Task: estimate the GGA-PBEsol result for MgNaBO3 (C2/c, no. 15) (ε_[100] = +0.5%, uniaxial) (remark: doubtful).
Answer: hole mass (harmonic mean over directions) 1.605 m_e

Q: What does GGA-PBE give for AlGa2P2As (I-4m2, no. 119)?
A: The hole mass (harmonic mean over directions) is 0.199 m_e.